Calculated properties

Calculations on IrBa<sub>2</sub>O<sub>6</sub> (Fm-3m) with DFT (r2SCAN) yield a ΔE<sub>f</sub> of -1.74 eV atom⁻¹.

Experimentally, Ga2Se3 (β, Cc) has a band gap of 1.98 eV (300 K, electrical). Calculations on Ga<sub>2</sub>Se<sub>3</sub> (Cm) with GW (G₀W₀@r2SCAN) yield a calculated band gap E<sub>g</sub> of 2.09 eV.

Calculations on Rb2MgCdF6 (Fm-3m) (+2.25% biaxial strain in the (001) plane, other dimensions held) with DFT (r2SCAN) yield a calculated band gap E<sub>g</sub> of 5.82 eV.

With DFT (r2SCAN), we obtain for GaIn<sub>3</sub>As<sub>3</sub>Sb (Pmm2) (on the lattice of In3GaP3Sb) (remark: without LO-TO splitting) a highest optical phonon frequency at Γ of 266 cm⁻¹.

With HSE12s, we obtain for ordered TiSi<sub>0.5</sub>Ge<sub>0.5</sub> (Pm) a density of states within about 0.4 eV of the Fermi energy of 0.344 states/eV per atom and a mixing enthalpy with respect to Cmcm TiSi and Cmcm TiGe of 11.86 meV atom⁻¹.

With DFT (r2SCAN), we obtain for Sn<sub>2</sub>Co (I4/mcm) (+2.4% uniaxial strain along [100], other dimensions held) (remark: without LO-TO splitting) a highest optical phonon frequency at Γ of 216 cm⁻¹.

With DFT (LDA), we obtain for YSc3Al4Pb4 (Cm) (on the lattice of YSc3Al4Ge4) a density of states within about 0.4 eV of the Fermi energy of 0.350 states/eV per atom.

Calculations on RuTaLiSi (F-43m) with DFT-PBEsol yield a CBM effective mass of 0.34 m0.

Calculations on Cu<sub>2</sub>TaMg (Pmmm) with DFT (LDA) yield a density of states within about 0.2 eV of the Fermi energy of 0.594 states/eV per atom and an average electron speed at the Fermi level of 5.646 10⁵ m/s.

With DFT-PBEsol, we obtain for Ga<sub>2</sub>NiFe<sub>5</sub> (I4/mmm) a Poisson's ratio ν<sub>H</sub> in the Hill approximation of 0.354, a polycrystalline P-wave velocity of 5.573 km/s, a polycrystalline transverse sound velocity of 2.648 km/s and an elastic-constant Debye temperature T<sub>D</sub> of 392.4 K.

With DFT-PBEsol, we obtain for LaSeF (P-6m2) a direction-averaged hole mass m<sub>h</sub> (harmonic mean) of 0.482 m0, an isotropic shear modulus μ (Hill approximation) of 44.26 GPa, a VRH Young's modulus of 113.8 GPa, a C<sub>11</sub> of 172.0 GPa and a C<sub>12</sub> of 90.61 GPa.

Calculations on Sn<sub>3</sub>TiC<sub>4</sub> (P3m1) with DFT (r2SCAN) yield a direction-averaged hole mass m<sub>h</sub> (harmonic mean) of 0.437 m0.

With hybrid DFT (HSE06), we obtain for CsRbBi2S4 (C2) (+1.2% shear strain between [100] and [010]) a calculated band gap E<sub>g</sub> of 2.63 eV.

With r2SCAN+D3(BJ)-ATM, we obtain for Mo<sub>3</sub>Nb<sub>5</sub> (P4/mmm) (+2% biaxial strain in the (100) plane) a density of states within about 0.2 eV of the Fermi energy of 0.812 states/eV per atom, a total energy per atom referenced to zero strain of 17.15 meV atom⁻¹ and a direction-averaged in-plane stress σ<sub>ip</sub> (positive for tension) of 7.522 GPa.

Calculations on AgPt (P-3m1) (on the lattice of AuAg) with DFT-PBEsol yield an in-plane ρλ product of 7.124 10⁻¹⁶ Ω m² and a c-axis resistivity–mean free path product of 16.97 10⁻¹⁶ Ω m².

With SevenNet-l3i5 (machine-learned potential), we obtain for SiRu<sub>2</sub>O<sub>6</sub> (P-31m) an average volume per atom of 9.4 Å3/atom.

Calculations on AlNiCoNb (F-43m) (+2% uniaxial strain along [111]) with WC yield a density of states within about 0.2 eV of the Fermi energy of 1.034 states/eV per atom, an average electron speed at the Fermi level of 2.087 10⁵ m/s, a degree of spin polarisation around E<sub>F</sub> of -21.43 % and a maximum site-projected spin moment of 0.478 Bohr magnetons.

With DFT (r2SCAN), we obtain for HfLu<sub>2</sub>MgO<sub>6</sub> (R-3) a ΔE<sub>f</sub> of -3.62 eV atom⁻¹.

With M08-HX, we obtain for GaAl5As6 (C222) (on the lattice of GaAl5P6) a calculated band gap E<sub>g</sub> of 3.85 eV.

Calculations on 2H-InAs (+1.6% uniaxial strain along [0001], other dimensions held) with PET-MAD-S 1.6+D3(BJ) (machine-learned potential) yield a softest optical mode frequency at q = 0 (negative if unstable) of 49.81 cm⁻¹.

With DFT-PBEsol, we obtain for AlZn<sub>3</sub>Ca<sub>2</sub> (Cm) an intrinsic resistivity at 300 K of 21.4 μΩ-cm.

With rev-vdW-DF2, we obtain for MnFe7N2 (I4/mmm) (remark: not the ground state) a net magnetic moment μ of 1.95 μB/atom.

With PET-OMAD-S (machine-learned potential), we obtain for Pt<sub>2</sub>NbCd (P4/mmm) an average volume per atom of 16.4 Å3/atom.

Calculations on HgGeF6 (R-3) with DFT (r2SCAN) yield a C<sub>13</sub> of 26.65 GPa, a C<sub>33</sub> of 59.84 GPa, a C<sub>44</sub> of 24.99 GPa, a Poisson's ratio ν<sub>H</sub> in the Hill approximation of 0.314, a polycrystalline P-wave velocity of 2.858 km/s and a polycrystalline transverse sound velocity of 1.487 km/s.